At the hybrid DFT (HSE06) level, the KNaLi2Te2 (110) surface (Pmma, orthorhombic) (d_slab = 7.0 Å) shows an ionization energy of 4.92 eV.
At the DFT (r2SCAN) level, Pt4AlTlP3I3 (P3m1, trigonal) shows a mean density of states in a window of roughly ±0.4 eV centred on EF of 0.415 states/eV per atom.